Simulation summary

According to r2SCAN meta-GGA, O8Rb2Se2Sr (R-3m) (remark: has imaginary modes) has a high-frequency dielectric constant of 2.67, an optical index n of 1.63, a birefringence of 0.022, an optical reflectivity at photon energies below Eg of 0.058, an electronic polarizability of 18.0 Å³ per formula unit and a largest ωLO among the polar modes of 941 cm-1.

According to PBEsol+U, Eu2MnSi2O7 (P-421m) has an elastic stiffness constant C11 of 140 GPa, an elastic stiffness constant C12 of 82.4 GPa, an elastic stiffness constant C13 of 57.9 GPa, an elastic stiffness constant C33 of 133 GPa, an elastic stiffness constant C44 of 33.0 GPa and an elastic stiffness constant C66 of 45.1 GPa.